Within RPBE, Si-site Mo at the (011) twin boundary in NiSi (MnP structure type) (0.66 nm² per solute atom) (remark: not checked against measurements) is found to have a solute binding energy at the most stable site relative to a substitutional site in bulk NiSi, negative if bound of -0.07 eV.

Fe on Ga's site next to interstitial H in wurtzite GaN (space group P63mc) (in its lowest form at each charge) was studied in HSE (remark: not checked against measurements), where its lowest eigenvalue of the elastic dipole tensor in charge state +1, with the Fermi level at the VBM (positive for lattice expansion) equals 7.4 eV, its elastic dipole P_mid (intermediate eigenvalue, positive for outward expansion of the crystal), charge +1, EF = VBM equals 9.8 eV and its largest principal value of the elastic dipole tensor in charge state +1 with the Fermi level at the VBM (positive for lattice expansion) equals 9.8 eV.

Within HSE06 on r²SCAN geometries, an O atom (bonded to 3 In; to 4 In without the defect; 2.94 Å from the defect) at an O vacancy (charge +2; the missing O was bonded to 2 In and 1 Zn; nearest metals Zn at 2.3 Å, In at 2.5 Å, In at 2.9 Å, Zn at 3.2 Å and In at 3.2 Å) in amorphous In-Zn-O with In:Zn = 5:1 (remark: such values missed their lab check; a learned potential made the glass) is found to have a C_Q (e²qQ/h) of ¹⁷O of 4.60 MHz.

The etch step (*N)2(*NH)SiF + HF(g) + HF(g) → (*N)2SiF2···*NH2 + HF(g) (HF adding across the Si-N back bond (to *NH), with a second HF as the proton's relay) on amorphous Si3N4 with 4.3 F and 4.3 NH per nm² (at the Si that starts bonded to F at 1.59, N at 1.69, N at 1.80 and N at 1.84 Å, 1.16 nm² cell) was studied in RPBE//r²SCAN+rVV10 (remark: not checked against measurements; one patch of a glass that a learned potential made; one site of one small amorphous model; the surface is metastable, as it has a lower form), where its co-adsorption energy of the two reactant molecules (negative if bound) equals -0.56 eV.

Within rev-vdW-DF2, the reaction Ru(tmm)(CO)3* → Ru(CH2C(CH)CH2)(CO)3* + H* on Ru(10-15) precovered with 8.9 CO per nm² (1.69 nm² cell, tmm: trimethylenemethane) (remark: this method missed its lab check on clean surfaces' barriers; an adsorbed state may be short-lived) is found to have an intrinsic activation energy of the surface step, from the adsorbed reactant of 1.04 eV.

Within r²SCAN, ZrO2 (space group Pca2_1, orthorhombic) (polar o-phase (b < c < a setting), uniaxial tensile stress along [001], lateral stresses relaxed) is found to have a true tensile stress at 1% strain of 3.29 GPa, a true tensile stress at 2.5% strain of 8.24 GPa, a true tensile stress at 5% strain of 15.9 GPa, a true tensile stress at 6.2% strain of 18.9 GPa, a true tensile stress at 7.5% strain of 21.3 GPa and a true tensile stress at 7.9% strain of 21.4 GPa.

H2O2 adsorbed on Pt(111) was studied in rev-vdW-DF2 (remark: this method missed its lab check; some starts fell apart, so it may be short-lived), where its binding energy to the surface (negative if bound) equals -0.50 eV and its formation energy relative to H2O(g) and H2(g) equals 2.94 eV.

Within PBEsol at r²SCAN's lattice, a C–Al defect pair (C_O–Al_Zr) in ordered Hf0.5Zr0.5O2 (space group Pc, monoclinic) (polar ortho. phase, Hf and Zr (001) planes stacked alternately, O site of coordination number 3, net charge +3, C1 defect symmetry) is found to have an average distance between the defect C atom and 2 neighboring O atoms of 1.303 angstrom and an average distance between the defect Al atom and 3 neighboring O atoms of 1.843 angstrom.

Within B3LYP-D4/C-PCM, the first intermediate in the aqueous cleavage of the Ge-Ge bond of GeH(OH)2-GeH3 (a cluster model of germanium) by HF with H3O⁺ (3 further explicit waters, etchant at 1 mol/L, its parts already together, associative path; at this point: adduct) is found to have a length of the Ge–Ge bond to the leaving group of 2.432 angstrom, a Ge–F distance to the incoming group of 2.151 angstrom and an angle between the newly formed bond and the leaving-group bond of 83 degrees.

gaseous InH3(C2H4) (name: (ethylene)trihydridoindium) was studied in binary-encounter-Bethe (BEB) theory on G0W0 levels//ωB97X-D3(BJ) (remark: not checked against measurements), where its electron energy E_max at peak ionization cross section equals 71 eV.

A C atom (in CO; bonded to O, and to Rh of the surface) of reacted Cr(CO)6 (split into C4CrO4 (on Rh) and 2 × CO (on Rh)) on adsorbate-free Rh(111) (adsorption density 1.01 nm⁻²) was studied in PBEsol ΔSCF on r²SCAN+rVV10 geometries (remark: not checked against measurements; other products may be lower), where its C 1s BE shift (adsorbate-free surface WF added, ref. C bound to O and Cr in Cr(CO)6 gas) equals -2.27 eV.

Within TASK on r²SCAN geometries, SiGe (F-43m) with Be on 1.56% of the Ge sites (3.7×10²⁰ cm⁻³) (ordered alloy, periodic array of neutral dopants, at the undoped r2SCAN lattice, no spin-orbit coupling) (remark: not checked against measurements) is found to have a hole–dopant scattering potential (rms matrix element × cell volume) for states 0.49 Å⁻¹ apart and 0.26 eV from the band edge of 72 eV Å³.

An H on metal at an O vacancy holding two H (charge 0) in amorphous Ga-Zn oxide (Ga:Zn = 1:1) was studied in HSE06 on r²SCAN geometries (remark: such values missed their lab check, which had only other elements; a learned potential made the glass; some sites include a lasting rearrangement of the glass), where its mean magnitude of the ²H quadrupolar coupling constant C_Q over 16 sites equals 0.073 MHz, its smallest absolute ²H quadrupole coupling constant C_Q among 16 sites equals 0.038 MHz, its ²H C_Q magnitude (max. of 16 sites) equals 0.103 MHz and its standard deviation (1σ) of the magnitude of the ²H quadrupolar coupling constant C_Q over 16 sites equals 0.019 MHz.

Within r²SCAN, CdTe (space group F-43m, cubic) ((001)[110] shear loading, all other σij = 0) is found to have a change in volume when sheared to 21% strain of -1.5 %, a change in volume when sheared to 24.5% strain of -2.0 %, a change in volume when sheared to 28% strain of -2.6 %, a change in volume when sheared to 31.5% strain of -3.1 %, a change in volume when sheared to 33.7% strain of -3.0 % and a change in volume when sheared to 35% strain of -3.2 %.

the reaction AlCpCl2* → AlCpCl* + Cl* on Al-terminated D023-ZrAl3(110) was studied in harmonic transition-state theory on optB88-vdW//rev-vdW-DF2 (remark: the same calculation in rev-vdW-DF2 missed its lab check on barriers), where its log10(kf/s⁻¹) at 200 °C equals 12.0, its log10(kf/s⁻¹) at 300 °C equals 12.1, its log10(kf/s⁻¹) at 400 °C equals 12.2, its log10 kb (s⁻¹ per site, unit coverages) at 300 °C equals 11.7 and its log10 of the reaction probability per gas-surface collision at 300 °C equals 0.0.

Within r²SCAN-D4/SMD//B3LYP-D4, the aqueous-phase reaction of Si(OH)2F-OH with water that breaks the Si–O bond (3 additional explicit water molecules, pure water, associative mechanism) (remark: this method missed its lab check) is found to have a Gibbs energy change ΔG for forming the prereaction complex from the separated reactants at 25 °C of 0.6 kJ/mol, a ΔG‡(TS1) vs. separated reactants (Si–O formation, 25 °C) of 33.9 kJ/mol, a Gibbs free energy of the first intermediate (adduct) relative to the separated reactants at 25 °C of 29.3 kJ/mol, a Gibbs free energy of TS2 (2 H transfers) relative to the separated reactants at 25 °C of 43.6 kJ/mol, a ΔG of the second intermediate vs. separated reactants (adduct, 25 °C) of 34.8 kJ/mol and a relative Gibbs energy of intermediate 3 (adduct, 25 °C, separated reactants = 0) of 26.1 kJ/mol.